Calculated properties

amorphous SiO2 with 4.1 OH per nm², band of the N-C stretch of CH2 bonded to C and N (mixed with the N-C stretch of CH3 bonded to N; skeletal bend at Hf bonded to two N and two O; 2 modes per cell) at the reacting site after the step O-H* + O-Hf(NEtMe)3* → (O)2Hf(NEtMe)2* + HNEtMe (earlier: Hf(NEtMe)4 binds at O-H and loses NEtMe as HNEtMe), 1.5 nm² cell | PBEsol (remark: not checked against measurements; one small patch, and a learned potential made the glass; the product may have lower forms) | infrared intensity (per cell, field normal to the surface) 2.7 km/mol
Si(110) slab with H atoms on the remaining surface sites, band of the Si-H stretch of SiH bonded to three Si (2 modes per cell) at the reacting site after the step SiH2Cl2(g) → SiH2Cl* + Cl* (at two bonded surface atoms (bare Si and bare Si)), 1.3 nm² supercell | PBEsol (remark: not checked against measurements; the product may have lower forms; rough, from few k-points) | infrared intensity (per cell, summed over both in-plane directions) 83 km/mol